First-principles data

| Compound | Theory | Activation energy for migration [eV] |
|---|---|---|
| As hopping along Si²⁺-O-Si⁴⁺ at a Si(110)/SiO2 interface, model A (across 32: Si-O-Si 157°) | HSE06 (VASP, on relaxed structures, force limit: 0.02, hybrid on mesh: True) | 1.39 |